Crystal & Space group & Functional & Result \\
\hline
SrAg2GeSe4 & I-4 & HSE06 & computed least direct gap 1.74 eV; computed band gap with spin-orbit coupling 1.61 eV; density 4.88 g/cm³; energy above competing phases 86 meV/atom \\
LiH$_{5}$C$_{3}$O$_{4}$(001) & P2$_{1}$/c & r2SCAN+rVV10 & ionization energy 6.06 eV \\